DFT results

tetragonal ordered W1.5Mo1.5Ni (No. 99), neutral Ni antisite on the Mo site (Ni_Mo) (next to 6 Mo, 4 Ni and 2 W), 32-atom cell by HSE06 hybrid DFT → DOS within ~0.4 eV of EF 0.640 states/eV per atom
tetragonal YPd5Te (No. 123), neutral native Y interstitial (Y_i), 28-atom cell by HSEsol → DOS within ~0.4 eV of EF 0.256 states/eV per atom
orthorhombic Ta2WMo2 (No. 42), neutral Ta vacancy defect (v_Ta) (next to 4 Mo and 4 Ta), 35-atom cell by BEEF-vdW → DOS within ~0.4 eV of EF 0.697 states/eV per atom
cubic Laves phase PuIr2, Ca incorporated on the Pu sublattice (Ca_Pu), 1 in 8 by DFT-LDA → DOS within ~0.4 eV of EF 2.009 states/eV per atom, spin polarization around the Fermi energy 69.61 %, net magnetic moment of the simulation cell (spin only) 32.76 μ_B, maximum local spin moment 4.670 μ_B
monoclinic FeCoPt2 (No. 8), neutral Pt antisite on the Co site (Pt_Co), 36-atom cell by DFT (PBEsol) → DOS within ~0.4 eV of EF 0.993 states/eV per atom, spin polarization around the Fermi energy -40.87 %, net magnetic moment of the simulation cell (spin only) 47.61 μ_B, maximum local spin moment 2.938 μ_B
hexagonal Ba2Sr3InGa5 (No. 187) by r²SCAN+SOC → DOS within ~0.4 eV of EF 0.579 states/eV per atom
tetragonal CaNiSb2 (No. 129) by DFT-LDA → DOS within ~0.4 eV of EF 0.584 states/eV per atom
tetragonal PdCuZn2 (No. 123), In incorporated on the Pd sublattice (In_Pd), 1 in 8 by BEEF-vdW → DOS within ~0.4 eV of EF 0.314 states/eV per atom
cubic RhZnSn (No. 216), Ni incorporated on the Zn sublattice (Ni_Zn), 1 in 8 by HSE12s → DOS within ~0.4 eV of EF 0.415 states/eV per atom
monoclinic NiAg2CuO4 (No. 10), Fe incorporated on the Ni sublattice (Fe_Ni), 1 in 4 by r2SCAN meta-GGA (remark: doubtful: the cell isn't fully relaxed) → DOS within ~0.4 eV of EF 0.279 states/eV per atom, spin polarization around the Fermi energy -0.12 %, net magnetic moment of the simulation cell (spin only) 13.09 μ_B, maximum local spin moment 1.885 μ_B
monoclinic ordered PtS0.25Se0.75Te (No. 6), neutral Pt antisite on the Te site (Pt_Te) (site 3 of 4), 24-atom cell by r²SCAN+rVV10 → DOS within ~0.4 eV of EF 0.266 states/eV per atom
tetragonal CaCuPtGe2 (No. 119), Hf incorporated on the Ca sublattice (Hf_Ca), 1 in 5 by optB88-vdW → DOS within ~0.4 eV of EF 0.431 states/eV per atom
Cu₃Sn intermetallic (No. 194), rhenium-on-tin substitution, 1-in-6 replacement by AM05 → DOS within ~0.4 eV of EF 0.387 states/eV per atom
orthorhombic ZrCuGa (No. 62) by DFT-LDA → DOS within ~0.4 eV of EF 0.691 states/eV per atom
Ta7Mo (Pmmm) by HSE06 hybrid DFT → DOS within ~0.4 eV of EF 0.924 states/eV per atom
trigonal TiTaNb (No. 156), neutral Ta antisite on the Nb site (Ta_Nb), 27-atom cell by HSE06 hybrid DFT → DOS within ~0.4 eV of EF 1.069 states/eV per atom
orthorhombic Ca3Pt2Rh2Ge4 (No. 71), neutral Ge vacancy defect (v_Ge) (3-fold site), 33-atom cell by DFT (PBEsol) → DOS within ~0.4 eV of EF 0.419 states/eV per atom
Zr3CoAl3Sn2 (P31m), neutral Al vacancy, 27-atom cell by r²SCAN+rVV10 → DOS within ~0.4 eV of EF 0.510 states/eV per atom, spin polarization around the Fermi energy 13.63 %, net magnetic moment of the simulation cell (spin only) 4.007 μ_B, maximum local spin moment 1.083 μ_B
tetragonal MnV2O4 (No. 141), Co incorporated on the vanadium sublattice (Co_V), 1 in 8 by r2SCAN meta-GGA (remark: not the ground state; doubtful: the cells may differ in a second way, such as a distortion that only some of them made, so their differences needn't come from the stated change) → DOS within ~0.4 eV of EF 0.365 states/eV per atom
cubic WFe4Al (No. 216), Ga incorporated on the Al sublattice (Ga_Al), 1 in 4 by r2SCAN meta-GGA → DOS within ~0.4 eV of EF 0.597 states/eV per atom, spin polarization around the Fermi energy 21.11 %, net magnetic moment of the simulation cell (spin only) 33.88 μ_B, maximum local spin moment 2.401 μ_B
cubic CaLaCo4 (No. 216) by DFT-LDA → DOS within ~0.4 eV of EF 1.423 states/eV per atom, spin polarization around the Fermi energy -43.25 %, maximum local spin moment 0.604 μ_B
tetragonal BaRuIrGe2 (No. 119) by r2SCAN meta-GGA → DOS within ~0.4 eV of EF 0.385 states/eV per atom
WC-type HfS, P incorporated on the S sublattice (P_S), 1 in 18 by r²SCAN+SOC → DOS within ~0.4 eV of EF 0.181 states/eV per atom
cubic SrPdSi (No. 198), Pt incorporated on the Pd sublattice (Pt_Pd), 1 in 16 by DFT (PBEsol) → DOS within ~0.4 eV of EF 0.315 states/eV per atom